Calculated properties

| Crystal | Symmetry | System | Theory | Remark | Result |
|---|---|---|---|---|---|
| hexagonal lanthanum sesquioxide | P-3m1, #164 | point defect Sn_La, charge 0, spin 1/2, about C3v symmetry, nucleus: O with 5 La at 2.42 to 2.83 Å, 3.21 Å from the atom with the most spin, mean of 3 alike | DFT-HSE06 | this charge is never the stable one | net p spin on the atom (in its PAW sphere) 0.020 electrons |
| α-cristobalite SiO2(101) with 4.9 single silanols per nm² | - | band of the C-C stretch of CH3 bonded to C (one mode per cell) at the reacting site after the step O-SiMe3* + ZnEt2 → O-ZnEt* + SiMe3Et (earlier: SiMe3(NMe2) binds at O-H and loses NMe2 as HNMe2), 1.6 nm² cell | rev-vdW-DF2 | not checked against measurements; the product may have lower forms | infrared intensity (per cell, field normal to the surface) 0.0 km/mol |